Calculated properties

Formula & Space group & Functional & Remark & ΔE$_{mix}$ vs. P4/mmm MoMn$_{2}$Pt and P4/mmm WMn$_{2}$Pt [meV per atom] \\
\hline
MoW2Mn6Pt3 & C2/m & DFT-r2SCAN & doubtful: it includes the strain energy of another functional's geometry & 0.778 \\